{"formula": "Pca2_1 Hf0.5Zr0.5O2 (010) slab in vacuum (6 cation layers)", "case": "polar axis c, Hf and Zr in alternate planes, in-plane lattice relaxed, with areas as cut, bare", "xc": "r²SCAN+rVV10", "remark": "not checked against measurements", "mean bond length of O bound to 2 cations (at the surface) [Å]": 1.98, "mean Bader charge of O bound to 2 cations (at the surface) [e]": -1.22, "mean bond length of O bound to 4 cations (at the surface) [Å]": 2.23, "mean Bader charge of O bound to 4 cations (at the surface) [e]": -1.37}
{"formula": "HCl* + * → Cl* + H* on Al-terminated θ-CuAl2(001), with * a surface site", "xc": "optB88-vdW//rev-vdW-DF2", "remark": "the same calculation in rev-vdW-DF2 missed its lab check", "activation barrier from the adsorbed reactant [eV]": 0.07, "energy of the transition state relative to the gas-phase reactant [eV]": -0.18}
{"formula": "InGaZnO4 (amorphous, quench rate = 270 K/ps)", "case": "O atom (bonded to 1 In and 2 Ga; 3.01 Å from the defect) at interstitial H (charge -1; as a hydroxyl; nearest metals Ga at 2.2 Å, Ga at 2.3 Å, Ga at 2.6 Å, Zn at 2.7 Å and Ga at 2.8 Å)", "xc": "r2SCAN meta-GGA", "remark": "not checked against measurements; a learned potential made the glass; metals trap two of the electrons, and in HSE06 such forms are almost never as stable as charge +1; includes a lasting rearrangement of the glass; without the cell's charged background, about 0.2 eV higher per unit of positive charge; with the core hole its sign may differ", "initial-state O 1s binding-energy shift (relative to its element's mean in the defect-free film) [eV]": 0.14, "initial-state O 1s binding-energy shift (relative to the same atom without the defect) [eV]": 0.12}
{"formula": "Ti2N", "sg": "No. 136", "case": "vacancy-mediated migration of Ru, substituting for Ti, as a complex with a vacant Ti site", "xc": "PBEsol on r²SCAN geometries", "remark": "the same calculation in r2SCAN missed its lab check", "activation energy of diffusion at a fixed vacancy concentration [eV]": 2.45}
{"formula": "one K atom on a free-standing octahedral (1T) PtS2 monolayer missing one S atom from the upper face and a nearest S atom from the lower face", "xc": "HSE06+rVV10 on r²SCAN+rVV10 geometries", "remark": "the same calculation in r2SCAN+rVV10 missed its lab check; the empty opening is metastable", "binding energy (at its deepest site, against the free atom, positive if bound) [eV]": 3.45, "energy relative to the free atom (at the transition state for passing through) [eV]": 0.13, "energy relative to an adatom on the pristine sheet (at its deepest site) [eV]": -1.35, "energy relative to an adatom on the pristine sheet (at the transition state for passing through) [eV]": 2.22}
{"formula": "monoclinic HfO2", "sg": "No. 14", "case": "Pd incorporated on the Hf sublattice (Pd_Hf), M_tot = 0 μ_B at q = -2, M_tot = 1 μ_B at q = -3", "xc": "HISS", "remark": "the host also self-traps holes; such values missed their lab check", "vertical emission energy if radiative (hole capture at charge -3) [eV]": 3.49, "vertical photoionization energy (hole release from charge -2) [eV]": 6.45}
{"formula": "gas-phase reaction InMe2(dmp) → InMe2 + dmp", "case": "dmp: 3-dimethylaminopropyl", "xc": "r²SCAN-D4//PBE0-D3(BJ)", "remark": "not checked against measurements", "bond dissociation enthalpy at 298 K [kJ/mol]": 288.8}
{"formula": "gas-phase dissociative ionization e⁻ + nBuOH → nPr + CH2OH⁺ + 2 e⁻", "case": "parent molecule: 1-butanol", "xc": "B2GP-PLYP-D3(BJ)//ωB97X-D3(BJ)", "remark": "this method's mean absolute error is over its lab check's limit", "thermochemical threshold energy at 0 K [eV]": 11.04}
{"formula": "BH3 adsorbed on the clean Si-Co-Si-terminated CoSi2(111) surface", "case": "molecular adsorption, coverage 0.91 nm⁻²", "xc": "vdW-DF2", "remark": "not checked against measurements; counts from the monomer, though the vapour can be largely dimers", "adsorption energy (negative if bound) [eV]": -0.76}
{"formula": "gaseous GeCl3(SMe)⁻", "case": "doublet, anion of: trichloro(methanethiolato)germane", "xc": "ωB97X-D3(BJ)", "largest Cl-Ge-S angle [degrees]": 103}
{"formula": "amorphous In-Ga-Zn oxide (In:Ga:Zn = 10:1:1)", "case": "O atom (bonded to 3 In; 3.72 Å from the defect) at interstitial H (charge -1; as H on metal; nearest metals In at 1.8 Å, In at 1.8 Å, In at 3.2 Å, In at 3.3 Å and In at 3.5 Å)", "xc": "HSE06 on r²SCAN geometries", "remark": "such values missed their lab check; a learned potential made the glass; usually not the lowest form at this charge; includes a lasting rearrangement of the glass", "quadrupole coupling C_Q of ¹⁷O [MHz]": 5.68}
{"formula": "sandwich of non-crystalline ZrO2 between TiN(001) slabs (oxygen content raised by 5.2 atoms per nm²)", "case": "Ti atom (bonded to 1 O at 1.83 Å and 5 N at 2.12 to 2.33 Å; in the electrode's outer plane) in a stack", "xc": "LAK ΔSCF on r²SCAN geometries", "remark": "atoms' shifts narrowly missed their lab check; one small model of the interface", "core-level Ti 2p3/2 binding energy (from the Fermi level, calibrated to one measured line) [eV]": 456.01, "core-level Ti 2p binding-energy shift (relative to the mean line inside the electrode) [eV]": 1.04}
{"formula": "fivefold-coordinated site on GaF3(01-12)", "case": "reaction Ga(acac)* + F* + Sn(acac)2(g) → Ga(acac)2* + SnF(acac)(g) at a top Ga atom (originally bonded to 5 F), surface unit cell of 2.01 nm²", "xc": "r²SCAN+rVV10", "remark": "not checked against measurements; a state may be metastable", "reaction energy of the ligand's uptake [eV]": -0.14}
{"formula": "N₂H₄* → 2 NH₂* on Cp-precovered Mo(110) (1.7 Cp/nm²)", "case": "cell cross-section 1.75 nm^2", "xc": "rev-vdW-DF2", "remark": "this method missed its lab check on clean surfaces' barriers; the clean surface's cell may differ in width", "energy of the transition state less that on the clean surface, both relative to the gas [eV]": 0.25}
{"formula": "a 6-atom Ir cluster on bare RuO2(110)", "case": "lowest flat-lying form", "xc": "GGA-PBEsol", "remark": "the slab's magnetism may be an artefact", "shortest Ir-Ir distance within the cluster [Å]": 2.36, "shortest distance to a surface O atom [Å]": 1.96, "net Bader charge on the cluster [e]": 1.70, "net Hirshfeld spin moment on the cluster [μB]": 0.0, "adhesion energy against the free cluster frozen in this shape (positive if bound) [eV]": 12.13}
{"formula": "zinc blende AlN with Ti on 4.17% of the cation sites and C on 4.17% of the anion sites", "case": "stress-free, one quasi-random Al46Ti2C2N46 cell", "xc": "DFT-LDA", "remark": "not checked against measurements", "lattice constant a [Å]": 4.358}